Computed values

strained cells' levels (r2SCAN, without spin-orbit coupling) predicts that CsCu3S2 (space group P-3m1, No. 164) (temperature: 900, bands: hse06, carriers: holes, doping: 19) has a hole deformation potential Ξh of 1.0 eV.
strained cells' levels (r2SCAN, without spin-orbit coupling) predicts that Ba3SnS (space group Pnma, No. 62) (temperature: 600, bands: hse06, carriers: holes, doping: 19) has a hole deformation potential Ξh of 1.9 eV.
strained cells' levels (r2SCAN, without spin-orbit coupling) predicts that ordered LiHf0.5Ti0.5IrGe0.5Si0.5 (space group R3m, No. 160) (temperature: 900, bands: hse06, carriers: holes, doping: 19) has a hole deformation potential Ξh of 1.6 eV.
strained cells' levels (r2SCAN, without spin-orbit coupling) gives Ag2CdGeTe4 (space group Pc, No. 7) a hole deformation potential Ξh of 2.8 eV.
strained cells' levels (r2SCAN, without spin-orbit coupling) predicts that FeTiTe (space group F-43m, No. 216) (temperature: 300, bands: hse06, carriers: holes, doping: 19) has a hole deformation potential Ξh of 1.6 eV.
strained cells' levels (r2SCAN, without spin-orbit coupling) gives ordered SnTe0.2S0.8 (space group Cc, No. 9) (temperature: 600, bands: hse06, carriers: holes, doping: 19) a hole deformation potential Ξh of 1.9 eV.
strained cells' levels (r2SCAN, without spin-orbit coupling) gives Cu2CdTiTe4 (space group P-42m, No. 111) (temperature: 600, bands: hse06, carriers: holes, doping: 19) a hole deformation potential Ξh of 1.7 eV.
strained cells' levels (r2SCAN, without spin-orbit coupling) gives PdO2 (space group P-3m1, No. 164) (temperature: 300, bands: hse06, carriers: holes, doping: 20) a hole deformation potential Ξh of 1.3 eV.